First-principles data

compound, space group, method, electron band mass [mₑ]
Cd4SeSTe2, I-4, mBJ, 0.17
BaPb2Sc4O9, R-3m, DFT (LDA), 0.36
MgLaCuAs2, P3m1, hybrid DFT (HSE06), 0.47
LiBa2Sr2B3N6, Fmmm, AK13, 1.14